Nb2NdCsO7 (Pmc2_1)
functional: r2SCAN meta-GGA
max. thickness-shear k²: 13.0 %
largest effective e_31 of a substrate-clamped film: 1.05 C/m²
(e_31,f²/ε)_max: 4.2 GPa

SmTlP2Se6 (P2_1)
functional: r²SCAN+rVV10 and r²SCAN
max. thickness-shear k²: 0.5 %
largest effective e_31 of a substrate-clamped film: 0.11 C/m²
(e_31,f²/ε)_max: 0.11 GPa